Simulation summary

| formula | symmetry | theory | result |
|---|---|---|---|
| BiZnO3 | P-1 | r2SCAN | stiffness matrix element C45 0.8 GPa; stiffness matrix element C46 -2.0 GPa; stiffness matrix element C56 -1.9 GPa |
| TlFe(SO4)2 | R-3 | r2SCAN+U | stiffness matrix element C15 1.3 GPa |
| La5AsS5 | C2/m | r2SCAN+rVV10 | stiffness matrix element C11 116 GPa; stiffness matrix element C12 24.9 GPa; stiffness matrix element C13 45.5 GPa; stiffness matrix element C22 169 GPa; stiffness matrix element C23 25.8 GPa; stiffness matrix element C33 128 GPa |
| Ba2Cu2SeSF2 | P4mm | r2SCAN | stiffness matrix element C11 112 GPa; stiffness matrix element C12 32.4 GPa; stiffness matrix element C13 49.1 GPa; stiffness matrix element C33 85.1 GPa; stiffness matrix element C44 32.2 GPa; stiffness matrix element C66 20.5 GPa |